Calculated properties

Compound, Case, Method, Remark, Kinetic energy of the slab (at 31.5 fs) [eV], Kinetic energy of the slab (at 38.7 fs) [eV], Kinetic energy of the slab (at 45.4 fs) [eV], Kinetic energy of the slab (at 51.7 fs) [eV], Kinetic energy of the slab (at 58.2 fs) [eV], Kinetic energy of the slab (at 64.8 fs) [eV]
bare W(110) slab, "one impact of a neutral 25 eV Cl atom, normal incidence, impact parameters 0.87 Å to top-layer W and 0.84 Å to W at depth 2.1 Å, slab at 0 K, depth measured from the topmost host atom, positive inward", r2SCAN molecular dynamics, "one trajectory, not a mean", 7.88, 8.21, 7.42, 5.88, 4.92, 4.80